Calculated properties

| formula | space group | case | method | remark | result |
|---|---|---|---|---|---|
| rhombohedral BaTiO3 | R3m | Zr on Ti's site | r2SCAN meta-GGA | - | net atomic charge of Zr from Bader analysis, defect charge state 0 2.61 e |
| ordered Mg<sub>0.5</sub>Zn<sub>0.5</sub>Se | P-4m2 | point defect Zr<sub>Zn</sub>, an ordered alloy | r2SCAN+rVV10 | - | net atomic charge of Zr from Bader analysis, defect charge state +2 2.02 e; net atomic charge of Zr from Bader analysis, defect charge state +1 1.75 e; net atomic charge of Zr from Bader analysis, defect charge state 0 1.40 e |
| HfSiO4 | I41/amd | Zr on Si's site | r2SCAN meta-GGA | this charge state isn't settled | net atomic charge of Zr from Bader analysis, defect charge state +3 2.58 e; net atomic charge of Zr from Bader analysis, defect charge state 0 2.54 e; net atomic charge of Zr from Bader analysis, defect charge state -2 2.29 e; net atomic charge of Zr from Bader analysis, defect charge state -4 1.71 e |
| F-terminated m-ZrO<sub>2</sub>(-111) (18.0 F nm⁻²) | - | top Zr atom (originally bonded to 6 F; already out on the surface, 6.4 Å from its lattice site) carrying 1 C2H5 (the surface has 1 F fewer), in a rebuilt form of the surface, 1.33 nm² cell | r2SCAN+rVV10 | includes a rearrangement of the surface; the surface has many rebuilt forms, and lower ones may exist; the surface is metastable, as it has a lower form | atomic charge of Zr from Bader analysis 2.61 e; Q<sub>Bader</sub>(ligands, total) -0.32 e; distance the Zr atom is displaced outwards -2.66 Å; bond length from the Zr atom to its nearest bonded surface atom 2.05 Å; number of bonds still linking the Zr atom to the surface 7 |